Calculated properties

compound; space group; case; functional; remark; result
SrSc₂O₄ (strontium scandate); Cmcm; La_Sr center, sublattice concentration 1/6; vdW-DF-C09; doubtful: it includes the strain energy of another functional's geometry; ΔE_sub -0.12 eV
In₇Te; Fm-3m; Nᵢ⁰ center, 32-atom simulation cell; r2SCAN meta-GGA; -; maximum host-atom displacement 0.620 Å
L12 Pt₃Sn; -; -; SCAN+rVV10; -; DOS within ~0.4 eV of EF 0.331 states/eV per atom
SrAgO₂; P4/mmm; -; vdW-DF; -; computed band gap Eg 0.00 eV
Pt₂Ge; I4/mmm; -; r2SCAN meta-GGA; -; DOS within ~0.4 eV of EF 0.270 states/eV per atom
Sc₆As₅Se; C2/m; Scᵢ⁰ center, relative to the pure elements, supercell of 36 atoms; r2SCAN meta-GGA; -; formation energy 4.35 eV
CaLa; P4/nmm; (110) surface, 10.5 Å film; r2SCAN meta-GGA; -; "average nearest-neighbour interatomic distance 3.656 Å; slab thickness between the outermost nuclei 8.235 Å; minimum interatomic distance 3.524 Å"
Pt₂CuAl; P4/mmm; -; r2SCAN meta-GGA; -; DOS within ~0.4 eV of EF 0.211 states/eV per atom